First-principles data

Formula	Symmetry	System	Functional	Remark	Result
LaRu2GeP	I4mm	neutral La interstitial, 25-atom cell	rev-vdW-DF2	-	DOS within ~0.4 eV of E_F 0.409 states/eV per atom
CuAlSTe	Cc	(010)-oriented surface, 15.9 Å film	r2SCAN meta-GGA	-	conduction band minimum below the vacuum level 4.16 eV
SrNi2Si2	I4/mmm	(101) surface, 11.2 Å film	r2SCAN meta-GGA	-	average nearest-neighbor distance ⟨d_NN⟩ 2.391 Å; slab thickness d between the centres of the outermost atoms 10.08 Å; minimum nearest-neighbour distance 2.174 Å
HfZrTiPd₄As₄	Pm	-	HSE06 hybrid DFT	-	calculated gap between the highest occupied and lowest unoccupied levels 0.000 eV
CsSnS₃	-	slab cut parallel to the (110) plane, about 7 Å thick, with Se for the outermost S	r2SCAN meta-GGA	-	IP 5.27 eV
KNa₂BiBr₆	R3	neutral potassium self-interstitial, 30-atom cell	r2SCAN meta-GGA	-	maximum host-atom displacement 0.936 Å
Ca₆AuAg	I4/mmm	(100)-oriented surface, 5.2 Å film	HSE06 hybrid DFT	doubtful: it includes the strain energy of another functional's geometry	surface energy per unit area 0.48 J/m2
SrSnS2F	P4/nmm	(100) surface, 3.9 Å film	SCAN+rVV10	-	DOS within ~0.2 eV of E_F 0.675 states/eV per atom
Tl2VClF5	I4mm	-	HSE06 hybrid DFT	-	highest spin magnetic moment among all atomic sites 1.024 μB
CsBaIrH₆	F4̄3m	(110)-oriented surface, 11.7 Å film	HSE06 hybrid DFT	-	IP 4.88 eV
AgH₃NBr	P2₁/m	(010)-oriented surface, 8.9 Å film	rev-vdW-DF2	-	conduction band minimum below the vacuum level 2.96 eV
BaEuFe₂O₅	P4/mmm	neutral oxygen self-interstitial, 36-atom cell	HSE06 hybrid DFT	not the ground state	M_tot per cell 62.48 μB; highest spin magnetic moment among all atomic sites 6.051 μB
Mn4FeNi15	P4/mmm	-	r2SCAN meta-GGA	-	bulk elastic modulus 194 GPa
ScGa₂N₃	Cmc2₁	cadmium substituting for gallium (site 2 of 2), 1 in 8	r2SCAN meta-GGA	-	lattice parameter along the a axis 3.314 Å; lattice parameter b 17.48 Å; unit cell dimension c 5.244 Å; average distance from the dopant site to its 4 nearest neighbors 2.182 Å; atomic volume change ΔΩ/Ω_0 3.140 %
RhIn₂	Fm3̄m	(311)-oriented surface, 11.4 Å film	DFT-LDA	-	surface energy per unit area 1.45 J/m2
IrPdSi₂	Pmc2₁	-	DFT (PBEsol)	-	formation energy -0.71 eV atom⁻¹
Y₂IrGe	-	slab cut parallel to the (010) plane, about 8 Å thick (on the ordered crystal's own axes), with Ni for the outermost Ir	r2SCAN meta-GGA	-	DOS within ~0.2 eV of E_F 0.609 states/eV per atom
Ru₃Pt₂Ni	Cm	(010)-oriented surface, 5.4 Å film	r2SCAN meta-GGA	doubtful	surface energy per unit area 2.62 J/m2
MnRhAs	P6₃mc	(112̄0)-oriented surface, 8.1 Å film	HSE06 hybrid DFT	-	calculated bandgap 0.00 eV
BaInAlTe₄	P4/nbm	-	r2SCAN meta-GGA	-	m_h* (harmonic average over directions) 0.753 m_e
BaSrRu2O6	I-42m	-	HSE06 hybrid DFT	-	net spin moment 0.40 μB/atom
HgHI	P1	freestanding sheet, 1 layer	PBEsol+D3(BJ)	-	IP 5.94 eV
MgZrGe2O7	C2	neutral H interstitial, 33-atom cell	r²SCAN+rVV10	-	M_tot per cell 1 μB; highest spin magnetic moment among all atomic sites 0.648 μB
InGaAl₃P₅	Imm2	(010)-oriented surface, 7.8 Å film	SCAN+rVV10	-	IP 5.72 eV